First-principles data

| Formula | Symmetry | Functional | Formation energy [eV/atom] |
|---|---|---|---|
| beta-LiAg | Pm-3m | PBEsol | -0.2 |
| SrPdPt | Imma | PET-OMat-S (machine-learned potential) | -0.8 |
| Ni2ZnCu | Fm-3m | PBEsol | -0.1 |
| ZrNb3Si2C6 | P3m1 | AM05 | 0.0 |